Relaxed structures from a DFT study of Zn on Si's site near the interface of amorphous SiO2 on amorphous InGaZnO4

They can include metastable forms and reference structures, such as a clean host or a free molecule. Learned potentials proposed many of the starting structures, and made any amorphous part.

A periodic cell (Ga20In20O150Si34Zn21, charge -1, net moment 1 μB), relaxed in r2SCAN:
245
Lattice="11 0 0 0 11 0 0 0 26.3236" pbc="T T T"
O 6.686 4.419 0.147
Zn 9.95 2.106 0.241
Si 9.268 9.966 0.217
O 7.59 9.736 0.252
O 6.574 1.728 0.374
O 1.499 7.449 0.447
O 4.738 9.995 0.385
O 4.47 3.498 0.612
Zn 0.334 5.819 0.624
Ga 6.316 0.019 0.779
O 9.554 0.405 0.783
In 5.112 5.659 0.791
O 2.038 10.306 0.929
O 1.757 2.546 1.078
O 6.409 7.33 1.139
O 9.423 5.971 1.167
O 9.961 8.861 1.198
O 9.474 3.061 1.918
In 8.377 7.54 1.882
Ga 0.981 8.693 1.893
Zn 2.989 3.812 2.049
O 1.149 4.784 2.236
In 1.983 0.911 2.319
Zn 4.677 9.333 2.627
O 6.15 10.78 2.574
O 4.332 5.308 2.701
O 2.775 8.396 2.833
Zn 8.035 2.276 2.859
Ga 10.887 3.55 2.923
O 0.119 7.456 3.117
O 6.226 2.797 3.186
O 0.77 10.216 3.209
O 3.586 10.866 3.393
O 3.332 2.492 3.479
O 0.726 2.082 3.673
O 8.158 8.514 3.687
Ga 5.669 4.452 3.769
Zn 3.754 6.947 3.757
O 7.083 5.627 3.902
Zn 7.52 10.3 3.896
In 5.136 1.201 4.035
Zn 0.873 5.905 3.973
O 8.635 0.892 4.139
Ga 2.313 9.747 4.178
O 5.192 8.213 4.264
O 10.428 4.495 4.508
In 10.677 0.57 4.709
In 9.996 8.121 4.727
Zn 6.867 7.369 4.926
O 2.511 6.089 4.961
Ga 2.531 2.135 5.137
In 8.469 4.874 5.33
O 6.291 10.901 5.333
O 4.845 4.534 5.439
O 1.784 0.455 5.461
O 7.306 3.201 5.744
O 2.72 8.937 5.739
O 8.662 6.896 5.84
O 10.441 9.8 5.752
O 4.239 1.794 5.914
Zn 5.094 9.316 5.96
O 0.247 6.975 6.081
In 7.932 1.25 6.314
O 10.113 1.831 6.343
O 1.915 3.503 6.297
Ga 3.233 4.918 6.29
Zn 10.911 3.615 6.365
Ga 1.951 7.463 6.531
Ga 5.722 3.552 6.794
O 6.276 7.949 6.944
O 9.483 4.751 7.299
In 2.081 10.442 7.295
O 3.044 6.315 7.476
Ga 10.016 6.615 7.465
Ga 4.54 0.966 7.641
O 6.156 1.829 7.644
Zn 10.06 9.827 7.642
O 4.314 10.133 7.582
O 8.189 10.571 7.568
O 6.601 4.962 7.764
O 4.051 3.862 7.894
Ga 7.553 8.869 7.891
O 1.615 8.584 8.186
O 2.795 1.226 8.281
O 9.239 8.118 8.263
Zn 10.37 1.626 8.362
Ga 2.42 3.009 8.424
Zn 5.723 6.644 8.417
O 8.526 2.231 8.504
O 0.361 10.971 8.458
Ga 8.007 4.036 8.605
O 0.582 3.234 8.738
O 0.375 6.16 8.767
Ga 6.876 1.45 9.41
In 2.312 6.935 9.411
O 4.376 7.632 9.504
Ga 10.803 4.672 9.641
O 6.872 9.054 9.613
O 5.085 0.694 9.732
Zn 4.872 4.1 9.828
In 4.796 9.61 9.755
O 6.652 3.291 9.944
O 8.973 4.903 9.95
Zn 0.954 9.633 9.973
O 3.151 3.051 10.236
O 6.309 6.124 10.468
O 3.518 5.558 10.597
O 2.861 10.114 10.745
O 10.342 10.323 10.842
O 7.712 0.691 10.887
In 3.178 1.128 10.931
In 8.395 9.615 10.892
O 1.411 8 11.086
Ga 7.957 5.854 11.229
O 0.57 4.976 11.308
Ga 4.799 6.736 11.341
O 9.799 2.528 11.408
Zn 2.396 4.264 11.534
O 8.995 7.312 11.661
Ga 10.602 0.902 11.793
In 7.765 2.691 11.79
O 1.302 1.597 11.945
O 4.776 8.507 12.054
In 0.16 6.909 12.334
O 5.744 2.528 12.37
Zn 10.612 3.838 12.597
O 7.639 4.66 12.604
In 2.711 8.952 12.719
O 7.59 9.471 12.816
O 3.629 1.118 13.033
O 4.589 5.73 13.097
O 9.946 0.07 13.378
O 2.206 6.88 13.389
Si 5.125 1.544 13.537
O 2.471 4.179 13.468
Ga 5.774 9.211 13.528
Zn 7.928 0.237 13.619
O 10.256 5.502 13.626
Zn 8.53 7.904 13.55
O 5.952 0.143 13.659
O 10.428 8.401 13.675
O 1.384 10.18 13.766
In 5.978 4.221 13.9
Si 3.13 5.637 13.902
In 1.924 2.019 13.974
O 8.238 2.116 13.991
O 10.883 2.692 14.133
Si 10.841 9.9 14.123
O 6.654 7.77 14.41
O 4.096 9.25 14.51
O 5.096 2.536 14.789
Si 9.486 2.554 14.956
Si 9.776 5.462 15.168
O 8.666 6.653 15.391
O 9.113 4.034 15.523
O 6.37 5.305 15.542
O 3.423 5.679 15.495
Si 7.014 6.738 15.624
O 10.338 10.028 15.675
O 2.108 2.024 15.961
O 0.056 5.716 16.106
Si 4.071 9.717 16.079
O 9.735 1.552 16.197
O 5.385 10.629 16.303
O 2.756 10.534 16.511
O 7.891 10.791 16.507
Si 9.498 0.014 16.638
Si 3.592 5.158 17.024
Si 2.483 1.023 17.138
O 4.381 3.772 17.064
O 6.675 7.409 17.054
O 4.239 8.469 17.077
Si 6.512 0.229 17.271
O 6.316 1.83 17.41
O 2.091 5.012 17.642
Si 0.563 5.54 17.619
Si 4.963 2.572 17.949
Si 5.279 7.527 17.876
O 3.795 1.453 18.009
O 4.467 6.141 17.979
O 1.29 0.939 18.227
O 9.956 10.746 18.154
O 0.488 7.014 18.291
O 10.572 4.547 18.432
O 6.466 10.596 18.766
Si 10.923 0.715 19.025
O 10.072 2.073 19.222
O 5.737 8.133 19.315
O 5.352 3.158 19.417
O 2.511 8.166 19.56
Si 10.332 3.579 19.707
Si 1.085 7.412 19.726
Si 5.82 9.658 19.909
O 4.269 10.031 20.234
O 3.134 4.119 20.404
O 0.229 0.06 20.458
O 0.094 8.422 20.511
O 0.662 3.535 20.612
O 9.08 4.082 20.618
O 1.303 6.07 20.589
Si 4.711 3.937 20.668
Si 3.267 8.9 20.801
O 5.311 5.438 20.866
Si 1.759 4.603 21.078
Si 0.544 9.753 21.336
O 6.609 9.794 21.306
O 4.044 7.758 21.644
O 2.125 9.628 21.684
O 4.946 3.084 22.018
Si 4.991 6.512 22.042
Si 8.771 4.005 22.208
O 7.52 3.039 22.52
O 6.418 7.102 22.49
O 1.894 4.659 22.675
O 10.754 9.858 22.717
O 8.442 5.469 22.827
Si 6.667 10.399 22.833
O 6.012 0.877 22.861
O 10.144 3.557 22.944
Si 6.071 2.475 23.004
O 8.854 8.066 23.005
O 8.255 10.619 23.136
O 4.272 5.714 23.259
Si 7.802 6.878 23.261
Si 9.388 9.528 23.475
Si 2.788 5.322 23.853
O 5.993 9.467 23.95
O 2.128 6.756 24.297
O 5.706 2.927 24.517
Si 10.443 3.603 24.539
O 7.486 6.799 24.869
O 9.735 9.58 25.043
O 0.412 2.436 25.085
O 2.828 4.339 25.088
O 2.827 9.172 25.112
O 8.978 3.228 25.233
O 10.699 5.09 25.187
O 3.291 0.905 25.529
Zn 2.342 2.557 25.52
Si 2.613 7.625 25.561
In 6.033 8.338 25.631
In 8.513 5.172 25.856
O 4.145 7.138 25.991
Si 5.818 3.04 26.136
Si 3.192 10.421 26.093

A periodic cell (Ga20In20O150Si34Zn21, charge -1, net moment 1 μB), relaxed in r2SCAN:
245
Lattice="11 0 0 0 11 0 0 0 26.3236" pbc="T T T"
O 7.541 9.821 0.219
Si 9.221 9.923 0.176
O 6.965 1.764 0.287
O 4.568 3.169 0.39
O 1.44 7.589 0.397
Zn 8.972 2.014 0.545
In 4.967 5.47 0.5
Ga 6.158 0.107 0.619
O 9.761 0.352 0.558
Zn 0.369 5.886 0.64
O 4.808 9.485 0.757
O 2.332 10.793 0.764
O 6.497 7.027 1.05
O 1.821 2.836 1.11
O 9.448 5.913 1.097
O 9.821 8.837 1.254
In 8.345 7.359 1.986
Ga 0.657 8.603 1.991
O 9.065 3.143 2.139
In 1.866 1.076 2.245
Zn 2.67 4.038 2.391
O 0.9 4.925 2.382
O 6.108 0.053 2.481
O 4.194 5.333 2.525
Zn 4.745 9.418 2.686
Ga 10.611 3.648 2.915
O 2.381 8.358 2.853
O 5.977 2.914 3.139
O 0.654 10.304 3.09
O 10.723 7.426 3.186
Zn 7.792 2.399 3.313
O 3.509 10.858 3.386
O 0.484 2.132 3.507
O 3.147 2.537 3.545
Zn 3.546 6.99 3.581
Ga 5.519 4.591 3.685
O 7.972 8.528 3.699
Zn 7.356 10.336 3.804
O 6.977 5.699 3.919
In 4.993 1.253 3.974
Zn 0.615 5.972 4.128
Ga 2.178 9.787 4.085
O 8.525 0.841 4.238
O 5 8.21 4.2
O 10.216 4.512 4.576
In 10.604 0.622 4.66
In 9.776 8.222 4.833
O 2.392 6.127 4.902
Zn 6.697 7.423 4.92
Ga 2.492 2.192 5.237
O 6.108 10.893 5.262
O 1.691 0.556 5.431
O 4.737 4.612 5.385
In 8.277 4.933 5.431
O 7.203 3.141 5.611
O 2.599 9.025 5.692
O 10.508 9.847 5.769
O 4.229 1.911 5.941
O 8.52 6.953 5.934
Zn 4.928 9.356 5.908
O 0.145 7.004 6.078
Ga 3.137 4.999 6.247
In 7.862 1.231 6.337
O 10.051 1.835 6.345
O 1.818 3.577 6.315
Zn 10.791 3.629 6.337
Ga 1.859 7.537 6.489
Ga 5.575 3.492 6.682
O 6.139 7.968 6.906
In 1.956 10.484 7.25
O 9.391 4.768 7.321
O 2.985 6.4 7.421
Ga 9.949 6.624 7.496
O 8.119 10.501 7.468
O 6.096 1.818 7.627
O 6.541 4.921 7.634
Zn 9.99 9.845 7.648
O 4.199 10.146 7.571
Ga 4.468 0.966 7.661
O 3.974 3.923 7.873
Ga 7.468 8.822 7.863
O 2.705 1.272 8.211
O 1.527 8.612 8.162
Zn 5.595 6.594 8.307
O 9.174 8.132 8.293
Zn 10.31 1.656 8.36
Ga 2.348 3.054 8.407
O 8.447 2.229 8.474
O 0.281 10.991 8.48
Ga 7.913 4.037 8.592
O 0.514 3.242 8.761
O 0.319 6.156 8.763
Ga 6.785 1.479 9.399
In 2.248 6.96 9.376
O 4.326 7.621 9.461
Ga 10.732 4.675 9.648
O 6.808 9.086 9.585
O 4.995 0.708 9.7
In 4.727 9.606 9.717
Zn 4.798 4.111 9.799
O 6.579 3.313 9.921
O 8.902 4.885 9.939
Zn 0.888 9.646 9.97
O 3.092 3.053 10.215
O 6.265 6.11 10.418
O 3.446 5.569 10.565
O 2.809 10.117 10.718
O 7.64 0.708 10.838
In 3.11 1.133 10.925
In 8.33 9.658 10.866
O 10.289 10.331 10.874
O 1.359 8.005 11.068
Ga 7.902 5.848 11.216
O 0.5 4.979 11.313
Ga 4.758 6.733 11.285
O 9.759 2.519 11.429
Zn 2.328 4.27 11.508
O 8.964 7.283 11.664
Ga 10.567 0.901 11.834
In 7.731 2.669 11.788
O 1.263 1.608 11.959
O 4.753 8.509 11.998
O 5.712 2.511 12.34
In 0.124 6.912 12.339
Zn 10.555 3.85 12.618
O 7.615 4.642 12.588
In 2.69 8.944 12.683
O 7.58 9.497 12.808
O 3.595 1.101 13.013
O 4.564 5.722 13.047
O 9.924 0.069 13.426
O 2.447 4.177 13.442
O 2.188 6.88 13.358
Si 5.093 1.529 13.506
Zn 8.514 7.911 13.523
Ga 5.762 9.199 13.477
O 5.929 0.138 13.652
Zn 7.909 0.219 13.742
O 10.296 5.508 13.69
O 10.406 8.404 13.695
O 1.375 10.172 13.729
In 5.939 4.21 13.867
Si 3.112 5.636 13.863
In 1.911 2.036 13.983
O 8.217 2.118 14.021
O 10.861 2.694 14.137
Si 10.847 9.898 14.137
O 6.639 7.728 14.327
O 4.094 9.229 14.46
O 5.049 2.526 14.75
Si 9.473 2.564 14.977
Si 9.777 5.474 15.221
O 8.652 6.659 15.388
O 9.108 4.042 15.549
O 6.364 5.287 15.503
O 3.414 5.676 15.452
Si 6.997 6.725 15.568
O 10.432 10.05 15.713
O 2.058 2.018 15.977
Si 4.076 9.682 16.033
O 9.747 1.574 16.223
O 0.003 5.731 16.229
O 5.437 10.517 16.288
O 2.792 10.55 16.445
O 7.946 10.768 16.414
Si 9.547 0.028 16.644
O 4.416 3.75 16.963
Si 3.608 5.123 16.968
O 6.631 7.428 16.97
O 4.165 8.416 17.016
Si 2.499 1.007 17.126
Si 6.566 0.179 17.209
O 6.341 1.779 17.295
O 2.124 4.925 17.604
Si 0.616 5.494 17.695
Si 5.011 2.557 17.847
Si 5.244 7.513 17.81
O 4.47 6.107 17.932
O 3.83 1.453 17.959
O 1.344 0.841 18.25
O 9.943 10.781 18.179
O 0.637 6.945 18.414
O 10.679 4.501 18.568
O 6.594 10.58 18.715
Si 10.988 0.645 19.079
O 5.737 8.138 19.221
O 5.462 3.19 19.271
O 10.236 2.04 19.378
O 2.656 8.2 19.583
Si 1.302 7.34 19.819
Si 5.92 9.64 19.845
Si 10.499 3.546 19.86
O 4.397 10.108 20.19
O 3.29 3.866 20.542
O 0.277 10.902 20.471
Si 4.895 3.902 20.594
O 1.684 6.01 20.643
O 5.3 5.469 20.736
O 0.293 8.271 20.672
O 0.819 3.545 20.777
O 9.273 4.044 20.808
Si 3.423 8.97 20.796
Si 1.996 4.534 21.215
O 6.733 9.645 21.228
Si 0.683 9.666 21.418
O 4.289 7.868 21.604
O 2.283 9.662 21.708
O 5.411 3.075 21.868
Si 5.187 6.567 21.925
O 6.713 6.958 22.251
Si 9.031 3.84 22.399
O 7.895 2.726 22.646
O 6.159 0.706 22.733
O 2.186 4.685 22.815
O 10.914 9.767 22.814
Si 6.784 10.208 22.777
Si 6.352 2.288 22.9
O 9.099 7.861 22.925
O 10.423 3.476 23.127
O 8.543 5.241 23.093
O 8.376 10.406 23.072
O 4.503 5.885 23.225
Si 7.962 6.764 23.227
Si 9.514 9.342 23.474
Si 3.036 5.575 23.875
O 6.112 9.263 23.883
O 2.243 6.958 24.222
O 5.871 2.741 24.368
Si 10.847 3.591 24.706
O 7.563 6.801 24.805
O 1.152 2.649 24.917
O 9.69 9.322 25.066
O 10.977 5.13 25.221
O 2.989 9.301 25.178
O 3.296 4.794 25.257
O 9.408 3.199 25.441
Si 2.645 7.764 25.58
In 8.593 5.151 25.745
In 6.133 8.256 25.696
O 4.647 0.535 25.818
Zn 2.778 3.031 25.811
Si 5.992 2.904 25.964
O 4.137 7.19 26.015
O 6.701 4.371 26.228
Si 3.614 10.363 26.251

A periodic cell (Ga20In20O150Si34Zn21, charge -1, net moment 1 μB), relaxed in r2SCAN:
245
Lattice="11 0 0 0 11 0 0 0 26.3236" pbc="T T T"
Si 9.331 9.949 0.204
O 6.901 1.651 0.28
O 7.648 9.71 0.323
O 1.445 7.541 0.405
O 4.783 9.982 0.359
O 4.613 3.123 0.533
In 4.893 5.448 0.469
O 9.754 0.407 0.617
Zn 8.948 2.06 0.622
Zn 0.268 5.947 0.746
O 2.093 10.438 0.849
Ga 6.345 10.992 0.781
O 1.789 2.739 1.029
O 6.346 7.168 1.025
O 9.338 6.018 1.176
O 9.972 8.87 1.238
In 8.232 7.583 1.818
Ga 0.89 8.73 1.891
In 1.806 1.02 2.177
O 9.053 3.147 2.217
Zn 2.68 3.981 2.256
O 0.898 4.877 2.349
O 4.192 5.319 2.503
Zn 4.545 9.415 2.523
O 6.075 10.845 2.561
O 2.688 8.475 2.775
Ga 10.637 3.618 2.947
O 0.702 10.291 3.145
O 6.008 2.854 3.151
O 0.088 7.519 3.164
O 3.472 10.965 3.306
O 0.504 2.099 3.529
Zn 7.835 2.45 3.496
O 3.157 2.59 3.518
Zn 3.654 6.989 3.614
Ga 5.504 4.54 3.653
O 8.07 8.54 3.65
O 6.947 5.659 3.921
Zn 7.354 10.288 3.935
In 4.995 1.235 3.985
Zn 0.719 5.939 4.082
Ga 2.24 9.835 4.113
O 5.088 8.252 4.17
O 8.542 0.806 4.284
O 10.265 4.523 4.582
In 10.626 0.592 4.693
In 9.905 8.178 4.708
O 2.467 6.144 4.904
Zn 6.754 7.42 4.863
Ga 2.483 2.204 5.184
O 6.108 10.918 5.322
O 1.733 0.538 5.438
O 4.756 4.573 5.37
In 8.306 4.961 5.4
O 7.272 3.131 5.589
O 2.659 9.014 5.678
O 8.581 6.981 5.849
O 10.522 9.801 5.756
O 4.218 1.902 5.925
Zn 4.962 9.322 5.905
O 0.2 6.976 6.057
Ga 3.173 4.983 6.248
O 1.837 3.575 6.309
Zn 10.81 3.637 6.348
In 7.903 1.228 6.381
O 10.093 1.83 6.36
Ga 1.909 7.521 6.466
Ga 5.609 3.491 6.668
O 6.179 7.954 6.902
O 9.399 4.782 7.303
In 1.991 10.474 7.26
O 3.046 6.397 7.417
Ga 9.99 6.627 7.46
O 8.154 10.493 7.499
Ga 4.487 0.964 7.628
O 6.109 1.835 7.615
O 6.561 4.918 7.613
Zn 10.024 9.802 7.625
O 4.227 10.14 7.569
O 3.997 3.914 7.866
Ga 7.497 8.809 7.864
O 1.553 8.597 8.137
O 2.732 1.262 8.226
Zn 5.586 6.594 8.278
O 9.196 8.102 8.281
Zn 10.336 1.64 8.371
Ga 2.367 3.047 8.395
O 8.466 2.23 8.468
O 0.3 10.968 8.472
Ga 7.935 4.046 8.579
O 0.353 6.143 8.741
O 0.53 3.237 8.756
Ga 6.793 1.49 9.4
In 2.268 6.96 9.365
O 4.345 7.628 9.462
Ga 10.752 4.678 9.642
O 6.832 9.079 9.586
O 5.022 0.711 9.693
In 4.753 9.611 9.712
Zn 4.815 4.119 9.791
O 6.599 3.323 9.912
O 8.922 4.886 9.931
Zn 0.906 9.65 9.971
O 3.109 3.06 10.207
O 6.278 6.104 10.412
O 3.462 5.575 10.562
O 2.829 10.121 10.713
O 7.659 0.723 10.84
In 3.131 1.138 10.91
In 8.346 9.675 10.858
O 10.305 10.344 10.869
O 1.373 8.008 11.059
Ga 7.919 5.854 11.203
O 0.514 4.987 11.31
Ga 4.776 6.74 11.279
O 9.78 2.532 11.425
Zn 2.344 4.276 11.499
O 8.983 7.283 11.661
Ga 10.585 0.913 11.83
In 7.751 2.687 11.78
O 1.283 1.612 11.951
O 4.768 8.513 12.002
O 5.732 2.526 12.336
In 0.14 6.918 12.335
Zn 10.572 3.863 12.621
O 7.638 4.656 12.586
In 2.705 8.95 12.679
O 7.592 9.502 12.798
O 3.614 1.115 13.002
O 4.58 5.729 13.047
O 9.939 0.078 13.418
O 2.459 4.184 13.432
O 2.204 6.887 13.358
Si 5.111 1.542 13.5
Zn 8.525 7.916 13.515
Ga 5.774 9.209 13.478
O 5.943 0.148 13.642
Zn 7.922 0.231 13.713
O 10.326 5.517 13.703
O 10.417 8.411 13.685
O 1.389 10.175 13.726
In 5.961 4.223 13.865
Si 3.127 5.64 13.861
In 1.93 2.047 13.971
O 8.232 2.125 14.011
O 10.877 2.698 14.134
Si 10.858 9.904 14.128
O 6.657 7.747 14.335
O 4.105 9.238 14.466
O 5.069 2.538 14.747
Si 9.486 2.568 14.969
Si 9.791 5.479 15.228
O 8.666 6.665 15.391
O 9.119 4.045 15.543
O 6.374 5.302 15.502
O 3.425 5.665 15.452
Si 7.012 6.738 15.572
O 10.432 10.052 15.702
O 2.099 2.042 15.963
Si 4.083 9.702 16.035
O 9.756 1.576 16.215
O 0.002 5.727 16.257
O 5.436 10.554 16.275
O 7.948 10.777 16.418
O 2.796 10.564 16.452
Si 9.55 0.031 16.634
O 4.444 3.76 16.994
Si 3.62 5.124 16.972
O 6.643 7.437 16.977
O 4.186 8.447 17.034
Si 2.51 1.03 17.122
Si 6.569 0.192 17.209
O 6.353 1.791 17.324
O 2.136 4.92 17.608
Si 0.623 5.474 17.717
Si 5.256 7.522 17.815
Si 5.023 2.562 17.881
O 4.473 6.122 17.93
O 3.835 1.464 17.975
O 1.333 0.891 18.225
O 9.952 10.78 18.167
O 0.635 6.91 18.461
O 10.701 4.469 18.59
O 6.577 10.573 18.707
Si 10.989 0.653 19.063
O 5.746 8.127 19.239
O 5.469 3.176 19.321
O 10.209 2.026 19.399
O 2.654 8.144 19.627
Si 5.913 9.638 19.843
Si 10.492 3.526 19.887
Si 1.286 7.306 19.871
O 4.385 10.084 20.195
O 0.308 10.897 20.438
O 3.268 3.889 20.495
Si 4.87 3.911 20.619
O 1.626 5.987 20.736
O 0.282 8.268 20.694
O 0.804 3.5 20.819
O 9.27 4.047 20.827
O 5.287 5.476 20.768
Si 3.416 8.95 20.818
Si 1.982 4.495 21.243
O 6.737 9.68 21.222
Si 0.685 9.675 21.408
O 4.273 7.866 21.656
O 2.278 9.659 21.718
O 5.323 3.122 21.942
Si 5.172 6.565 21.962
O 6.686 7.004 22.28
Si 8.997 3.888 22.418
O 6.143 0.76 22.707
O 7.828 2.811 22.671
O 2.24 4.567 22.839
O 10.898 9.82 22.789
Si 6.779 10.272 22.753
Si 6.301 2.337 22.945
O 9.069 7.926 22.964
O 8.533 5.308 23.079
O 8.363 10.471 23.079
O 10.368 3.519 23.186
Si 7.943 6.813 23.248
O 4.514 5.87 23.273
Si 9.509 9.412 23.471
Si 3.064 5.458 23.919
O 6.088 9.355 23.872
O 2.209 6.809 24.251
O 5.844 2.712 24.445
Si 10.716 3.625 24.784
O 7.519 6.843 24.823
O 0.985 2.663 25.049
O 2.817 9.244 25.061
O 9.742 9.428 25.055
O 3.347 4.66 25.287
O 10.81 5.167 25.313
O 3.515 0.907 25.376
O 9.262 3.217 25.472
Si 2.583 7.717 25.542
In 6.007 8.296 25.612
Zn 2.875 2.699 25.683
In 8.549 5.211 25.804
Si 5.979 2.898 26.044
O 4.096 7.249 26.023
Si 3.246 10.501 26.012
O 6.694 4.368 26.29

A periodic cell (Ga20In20O150Si34Zn21), relaxed in r2SCAN:
245
Lattice="11 0 0 0 11 0 0 0 26.3236" pbc="T T T"
O 6.635 4.381 0.024
Si 9.32 9.95 0.189
O 6.908 1.66 0.33
O 7.639 9.731 0.297
O 4.784 10.062 0.272
O 1.407 7.592 0.44
O 1.307 2.754 0.464
In 4.854 5.47 0.495
O 9.764 0.417 0.556
O 4.597 3.048 0.563
Zn 8.906 2.034 0.718
Zn 0.289 5.943 0.727
O 2.182 10.646 0.821
Ga 6.343 10.993 0.774
O 6.36 7.186 1.014
O 9.354 6.046 1.173
O 9.923 8.896 1.277
In 8.223 7.583 1.852
Ga 0.795 8.704 1.955
In 1.699 1.175 2.064
O 8.897 3.245 2.215
O 0.829 4.853 2.312
O 4.288 5.418 2.528
Zn 4.455 9.479 2.492
O 6.034 10.817 2.55
O 2.636 8.521 2.781
Ga 10.508 3.682 2.904
Zn 2.619 4.412 2.904
O 0.655 10.316 3.098
O 5.942 2.881 3.162
O -0.001 7.519 3.208
O 3.441 0.023 3.313
O 0.303 2.08 3.321
O 2.941 2.603 3.417
Zn 7.777 2.485 3.541
Ga 5.557 4.598 3.667
Zn 3.617 7.079 3.678
O 8.026 8.545 3.687
O 6.991 5.711 3.945
Zn 7.31 10.294 3.937
In 4.988 1.231 3.969
Ga 2.184 9.926 4.095
Zn 0.575 5.96 4.16
O 5.045 8.294 4.211
O 8.493 0.817 4.268
In 10.575 0.621 4.644
O 10.214 4.516 4.591
O 2.468 5.76 4.556
In 9.851 8.241 4.751
Zn 6.718 7.445 4.904
Ga 2.486 2.21 5.173
O 6.093 10.944 5.335
O 1.669 0.582 5.39
O 4.769 4.615 5.372
In 8.283 4.984 5.461
O 7.254 3.153 5.571
O 2.55 9.042 5.653
O 10.509 9.85 5.781
O 4.203 1.928 5.874
O 8.593 7.003 5.908
Zn 4.946 9.347 5.92
O 0.201 6.978 6.037
Ga 3.132 5.008 6.186
O 10.068 1.842 6.336
O 1.821 3.573 6.293
In 7.88 1.252 6.378
Zn 10.8 3.639 6.366
Ga 1.77 7.694 6.611
Ga 5.594 3.539 6.677
O 6.184 7.972 6.913
In 1.943 10.56 7.246
O 9.413 4.796 7.322
O 2.924 6.451 7.281
Ga 9.958 6.652 7.464
O 4.173 10.159 7.54
O 8.117 10.532 7.515
Ga 4.48 0.976 7.612
O 6.078 1.882 7.599
O 6.595 4.944 7.599
Zn 9.99 9.882 7.659
O 3.973 3.989 7.847
Ga 7.493 8.838 7.88
O 2.726 1.315 8.162
O 1.54 8.68 8.209
Zn 5.681 6.614 8.347
O 9.204 8.151 8.289
Zn 10.316 1.688 8.376
Ga 2.359 3.09 8.377
O 0.288 0.028 8.486
O 8.444 2.246 8.452
Ga 7.926 4.054 8.605
O 0.521 3.283 8.733
O 0.349 6.192 8.736
Ga 6.769 1.502 9.392
In 2.275 6.956 9.375
O 4.328 7.618 9.419
Ga 10.746 4.719 9.635
O 6.812 9.076 9.597
O 5.002 0.712 9.652
In 4.728 9.607 9.707
Zn 4.796 4.115 9.799
O 6.581 3.336 9.907
O 8.918 4.915 9.929
Zn 0.896 9.671 10.01
O 3.096 3.061 10.188
O 6.28 6.131 10.409
O 3.458 5.572 10.559
O 2.825 10.135 10.709
O 7.635 0.726 10.817
In 3.122 1.149 10.928
In 8.326 9.688 10.884
O 10.287 10.36 10.868
O 1.383 8.008 11.066
Ga 7.917 5.857 11.223
O 0.506 4.998 11.305
Ga 4.77 6.728 11.3
O 9.762 2.537 11.422
Zn 2.327 4.265 11.498
O 8.983 7.282 11.678
Ga 10.573 0.924 11.845
In 7.735 2.658 11.806
O 1.272 1.63 11.949
O 4.761 8.51 11.986
O 5.708 2.515 12.324
In 0.145 6.921 12.355
Zn 10.555 3.873 12.621
O 7.625 4.642 12.582
In 2.704 8.948 12.695
O 7.594 9.503 12.823
O 3.598 1.11 13.009
O 4.576 5.72 13.043
O 9.927 0.078 13.424
O 2.454 4.176 13.426
O 2.206 6.881 13.363
Si 5.099 1.533 13.499
Zn 8.53 7.913 13.535
Ga 5.77 9.199 13.479
O 5.931 0.14 13.634
O 10.344 5.518 13.728
O 10.423 8.416 13.694
O 1.384 10.191 13.712
Zn 7.91 0.208 13.806
In 5.957 4.212 13.878
Si 3.122 5.628 13.864
In 1.914 2.044 13.984
O 8.216 2.116 14.019
O 10.86 2.695 14.125
Si 10.859 9.913 14.132
O 6.645 7.727 14.324
O 4.101 9.223 14.461
O 5.067 2.528 14.746
Si 9.475 2.57 14.972
Si 9.788 5.476 15.249
O 8.662 6.667 15.389
O 9.1 4.045 15.537
O 6.374 5.293 15.507
O 3.422 5.64 15.453
Si 7.004 6.732 15.572
O 10.447 10.063 15.707
O 2.082 2.038 15.975
Si 4.08 9.691 16.033
O 9.754 1.584 16.22
O 10.973 5.7 16.312
O 5.441 10.535 16.261
O 2.796 10.562 16.435
O 7.949 10.781 16.378
Si 9.553 0.036 16.634
O 4.456 3.746 17
Si 3.616 5.101 16.977
O 6.629 7.435 16.97
O 4.176 8.442 17.036
Si 2.503 1.018 17.125
Si 6.571 0.175 17.196
O 6.349 1.772 17.325
O 2.135 4.874 17.611
Si 0.626 5.435 17.758
Si 5.244 7.512 17.815
Si 5.021 2.543 17.89
O 4.459 6.113 17.927
O 3.828 1.45 17.977
O 1.327 0.855 18.228
O 9.927 10.78 18.171
O 0.672 6.869 18.503
O 10.72 4.437 18.662
O 6.598 10.543 18.687
Si 10.991 0.612 19.078
O 5.745 8.111 19.238
O 5.471 3.151 19.332
O 10.237 1.987 19.459
O 2.692 8.122 19.653
Si 5.931 9.622 19.834
Si 1.345 7.256 19.904
Si 10.52 3.484 19.953
O 4.41 10.081 20.201
O 0.312 10.811 20.427
O 3.293 3.76 20.599
Si 4.894 3.868 20.649
O 1.729 5.931 20.744
O 5.228 5.454 20.776
O 0.336 8.187 20.758
Si 3.45 8.945 20.835
O 0.824 3.466 20.895
O 9.318 3.984 20.934
O 6.765 9.668 21.21
Si 2.021 4.443 21.296
Si 0.712 9.622 21.429
O 4.329 7.875 21.675
O 2.306 9.643 21.737
O 5.439 3.122 21.963
Si 5.185 6.545 21.972
O 6.732 6.891 22.266
Si 9.063 3.804 22.522
O 6.165 0.725 22.756
O 7.897 2.73 22.782
O 10.915 9.778 22.806
Si 6.794 10.232 22.75
O 2.238 4.558 22.902
Si 6.349 2.298 22.993
O 9.096 7.863 22.979
O 8.374 10.409 23.102
O 8.61 5.237 23.181
O 10.417 3.37 23.321
O 4.508 5.893 23.303
Si 7.975 6.745 23.259
Si 9.528 9.353 23.482
O 6.079 9.287 23.832
Si 3.059 5.487 23.947
O 2.199 6.824 24.308
O 5.86 2.703 24.483
O 7.505 6.816 24.822
Si 10.653 3.562 24.922
O 2.77 9.284 25.086
O 9.755 9.365 25.073
O 3.485 0.946 25.16
O 3.352 4.668 25.312
O 0.818 2.444 25.395
O 10.89 5.089 25.359
Zn 3.079 2.729 25.628
O 9.182 3.244 25.576
Si 2.561 7.763 25.583
In 6.009 8.299 25.601
In 8.486 5.224 25.859
Si 3.261 10.594 25.931
Si 5.978 2.892 26.085
O 4.068 7.291 26.076
